Compound & Symmetry & Case & Functional & Density of states within about 0.2 eV of the Fermi energy [states/eV per atom] & Electron spin polarization in an energy window around E_F [%] & Maximum atom-resolved spin moment [μB] \\
\hline
NdVO3 & Pm-3m & at 3 GPa & DFT (PBEsol) & 1.485 & 73.81 & 3.165 \\